Calculated properties

formula	symmetry	system	theory	remark	result
Pt$_{2}$Rb$_{3}$KH$_{4}$	P$\bar{4}$m2, No. 115	-2.4% strain along the [100] axis, no transverse cell relaxation	DFT (PBEsol)	-	energy relative to the unstrained cell 1.638 meV/atom; uniaxial stress, positive in tension -0.885 GPa
Ga$_{2}$In$_{5}$Sb$_{3}$As$_{4}$	R3m, No. 160	-3.6% strain along the [0001] axis, no transverse cell relaxation	CHGNet 0.3.0 (machine-learned potential)	-	energy relative to the unstrained cell 6.686 meV/atom; uniaxial stress, positive in tension -2.000 GPa
Al$_{2}$In$_{3}$P$_{3}$As$_{2}$	Imm2, No. 44	(001) biaxial strain, ε = +1%	DFT (r2SCAN)	-	energy relative to the unstrained cell 1.544 meV/atom; mean in-plane stress, positive in tension 0.999 GPa
half-Heusler IrTiAs	F$\bar{4}$3m, No. 216	(001) biaxial strain, ε = +1%	vdW-DF-C09	-	energy relative to the unstrained cell 2.137 meV/atom; mean in-plane stress, positive in tension 2.036 GPa
CaSb2SnO6	R3	+1.5% shear strain between [1-100] and [0001]	rMS-RPBEl	doubtful	energy relative to the unstrained cell -0.093 meV/atom; shear stress 0.212 GPa
Ag2CuSbTe4	I-42m	-1% uniaxial strain along [100]	hybrid DFT (HSE06)	-	energy relative to the unstrained cell 0.265 meV/atom; uniaxial stress, positive in tension -0.263 GPa
Sr$_{2}$SiF$_{8}$	C2/m, No. 12	+2% [001] uniaxial strain	SevenNet-l3i5 (machine-learned potential)	-	energy relative to the unstrained cell 1.782 meV/atom; uniaxial stress, positive in tension 1.891 GPa
Ca3Al2As4	C2/c	+1.2% biaxial strain in the (010) plane	PET-MAD-S 1.6 (machine-learned potential)	-	energy relative to the unstrained cell 2.238 meV/atom; mean in-plane stress, positive in tension 1.182 GPa